the 2H polytype of MoSe2 (P63/mmc) with tantalum replacing 12.5% of the molybdenum (2.0×10²¹ dopant atoms per cm³) (bulk layered crystal, periodic array of neutral dopants, at the undoped r2SCAN+rVV10 lattice, no spin-orbit coupling) was studied in HSE06 on r²SCAN+rVV10 geometries (remark: not checked against measurements), where its Ta character of the CBM equals 1.8 % and its conduction band edge spin splitting (minority minus majority) equals 0.022 eV.